DFT results

Formula  Space group  Theory  Result
O7Pr3Ru  Amm2, No. 38  r²SCAN  mean Bader basin volume (Pr) 17.0 Å³; mean Bader basin volume (Ru) 9.9 Å³; mean Bader basin volume (O) 13.8 Å³
potassium dithionate  P321, No. 150  r²SCAN  mean electron mass 2.30 m_e